First-principles data

With r²SCAN+rVV10, we obtain for an M-phase (P21/c) Hf0.5Zr0.5O2 (111) film with 5 layers of metal ions and vacuum on both sides (Hf/Zr/Hf/Zr plane sequence, 4 O replaced per side per 49 Å² cell, with 2 F for every O removed) (remark: not checked against measurements) a mean bond length of F bound to 1 cation (at the surface) of 1.89 Å, a mean Bader charge of F bound to 1 cation (at the surface) of -0.66 e, a mean bond length of F bound to 2 cations (at the surface) of 2.15 Å, a mean Bader charge of F bound to 2 cations (at the surface) of -0.75 e, a mean bond length of F bound to 3 cations (at the surface) of 2.25 Å and a mean Bader charge of F bound to 3 cations (at the surface) of -0.77 e.
Calculations on an unsupported (100) slab of rutile SnO2 (space group P42/mnm) containing 6 cation layers (2×1 supercell of 30 Å², on each face 2 O sites each replaced by 2 F) with r²SCAN+rVV10 (remark: not checked against measurements) yield a mean bond length of F bound to 1 cation (at the surface) of 1.89 Å, a mean Bader charge of F bound to 1 cation (at the surface) of -0.68 e, a mean bond length of F bound to 2 cations (at the surface) of 2.07 Å, a mean Bader charge of F bound to 2 cations (at the surface) of -0.72 e, a mean bond length of O bound to 3 cations (at the surface) of 2.05 Å and a mean Bader charge of O bound to 3 cations (at the surface) of -1.30 e.